DFT results

[v2-sregTM] TiFe4Zn [F-43m, cubic] (remark: doubtful): magnetic moment per atom = 1.0 Bohr magnetons per atom
[DFT (PBEsol)] VFe2NiPt [P2/c, monoclinic], 2 + 2 superlattice (remark: doubtful): magnetic moment per atom = 0.9 Bohr magnetons per atom
[DFT (PBEsol)] GdErB3C2 [Pmmm, orthorhombic], 2 + 2 superlattice: magnetic moment per atom = 1.4 Bohr magnetons per atom
[WC] MgMnMo2O8 [P2, monoclinic], 1 + 1 superlattice: magnetic moment per atom = 0.4 Bohr magnetons per atom
[DFT (PBEsol)] MgMnSe2 [P4/mmm, tetragonal], 1 + 1 superlattice (remark: not the ground state): magnetic moment per atom = 1.2 Bohr magnetons per atom
[v2-sregTM] TiCoPdIn [P4/nmm, tetragonal]: magnetic moment per atom = 0.2 Bohr magnetons per atom
[PBEsol+SOC] KRbGd2Se2S2 [P2/m, monoclinic], 1 + 1 superlattice: magnetic moment per atom = 1.7 Bohr magnetons per atom
[HSEsol] CaCoAuGe2 [I-4m2, tetragonal]: magnetic moment per atom = 0.4 Bohr magnetons per atom
[DFT-LDA] Mn2VSi [F-43m, cubic]: magnetic moment per atom = 0.3 Bohr magnetons per atom
[WC] Co3Pt [Pmmn, orthorhombic]: magnetic moment per atom = 1.4 Bohr magnetons per atom
[DFT (r2SCAN)] Co4PtNi [P6/mmm]: magnetic moment per atom = 1.5 Bohr magnetons per atom
[DFT (PBEsol)] Zr2Fe [I4/mmm, tetragonal]: magnetic moment per atom = 0.2 Bohr magnetons per atom